formula  symmetry  case  method  remark  surface energy [J/m2]
MgIrRhAl  F4̄3m  (110) slab, t_film = 6.4 Å  r2SCAN+SOC  doubtful: it includes the strain energy of another functional's geometry  2.15
NbRhPtCu  I4̄m2  (100) slab, t_film = 5.9 Å  r2SCAN  -  2.68
ScPdAuZn  F4̄3m  (110) slab, t_film = 13.5 Å  PBEsol  -  1.29
CoNi₄Cu₃  P3m1  (112̄0) slab, t_film = 6.2 Å  SevenNet-0 (machine-learned potential)  -  1.74
PtAg₂Cu₄  R3m  (112̄0) slab, t_film = 6.8 Å  N12  doubtful: it includes the strain energy of another functional's geometry  1.41
V₂W₅  C2/m  (001) slab, t_film = 6.9 Å  HSE06  doubtful: it includes the strain energy of another functional's geometry  4.16
Ag₄Al₃  R3m  (112̄0) slab, t_film = 5.8 Å  SCAN+rVV10  doubtful: it includes the strain energy of another functional's geometry  1.18
BaSn₃  P6₃/mmc  (0001) slab, t_film = 5.4 Å  PET-OMAD-S (machine-learned potential)  -  0.36
ZnO  I4/m  (110) surface, 11.6 Å film  vdW-DF3-opt1  doubtful: it includes the strain energy of another functional's geometry  0.58
MgHgS2  Cm  (010) surface, 8.2 Å film  r2SCAN  -  0.44
In₅N₄P  R3m  (112̄0) slab, t_film = 7.2 Å  HSE06  doubtful: it includes the strain energy of another functional's geometry  0.92
Ca₃Zn₂Ga  P4/mmm  (110) slab, t_film = 10.2 Å  N12  doubtful: it includes the strain energy of another functional's geometry  0.76
Sr₃NBi  P6₃/mmc  (112̄0) slab, t_film = 14.5 Å  HSE06  doubtful: it includes the strain energy of another functional's geometry  0.67
SrAu₃Sn₂  C2/m  (001) slab, t_film = 13.2 Å  r2SCAN  -  0.61
Ag₃PTe₄  Pmn2₁  (100) slab, t_film = 8.6 Å  r2SCAN+SOC  doubtful: it includes the strain energy of another functional's geometry  0.22
AgCu8  R-3  (0001) surface, 12.5 Å film  PBEsol  -  1.70
Na₂Cu₂ZrS₄  C2/m  (010) slab, t_film = 5.5 Å  PBEsol  -  0.76
Sr2ScZrO6  P21/c  (010) surface, 5.8 Å film  r2SCAN  -  1.15
Ga₅AlN₃As₃  P31m  (101̄0) slab, t_film = 10.7 Å  HSE06  doubtful: it includes the strain energy of another functional's geometry  -0.28
Ta5WRu4  P4/mmm  (110) surface, 9.0 Å film  HSE06  doubtful: it includes the strain energy of another functional's geometry  2.39
LuBiO₃  Pnma  (100) slab, t_film = 6.1 Å  PBEsol  -  0.87
Pd₄Bi₃  I4/mmm  (101) slab, t_film = 10.4 Å  MACE-MPA-0 (machine-learned potential)  -  0.76
Sr₂PdAg  P4/mmm  (110) slab, t_film = 10.6 Å  PBEsol  -  0.57
SrAl₂Te₄  P4/nbm  (100) slab, t_film = 12.3 Å  HSE06  -  0.17